We ran DFT-r2SCAN on TiSiC$_{2}$ [P3m1, #156] (remark: doubtful) and found that its hole mass (harmonic mean over directions) is 0.671 m_e.
When In4AlP5 [Cm] (-0.75% uniaxial strain along [010]) is calculated with DFT-PBEsol, the hole mass (harmonic mean over directions) is 0.176 m_e, the energy relative to the unstrained cell is 0.414 meV/atom and the uniaxial stress, positive in tension is -0.711 GPa.
When KSrCO$_{3}$F [P-6m2, #187] (+1.5% strain along the [0001] axis, no transverse cell relaxation) is calculated with DFT-PBE (remark: doubtful), the hole mass (harmonic mean over directions) is 1.911 m_e.
When a sheet of W2S3Se (+1% biaxial strain in its plane) is calculated with DFT-PBE (remark: doubtful), the hole mass (harmonic mean over directions) is 2.310 m_e.
When LaSc$_{2}$BiO$_{6}$ [R3, #146] is calculated with DFT-PBEsol, the hole mass (harmonic mean over directions) is 9.059 m_e, the shear modulus (Hill average) is 64.66 GPa, the Young's modulus (Hill average) is 165.7 GPa, the elastic constant C11 is 258.8 GPa and the elastic constant C12 is 127.1 GPa.
We ran DFT (LDA) on Mg2Sn2S3Se [Cm] and found that its hole mass (harmonic mean over directions) is 0.512 m_e.
When B1 NaI is calculated with GLLB-SC, the hole mass (harmonic mean over directions) is 0.896 m_e.
When ZrGeSi$_{2}$O$_{8}$ [Pm, #6] is calculated with DFT-PBEsol, the hole mass (harmonic mean over directions) is 1.720 m_e.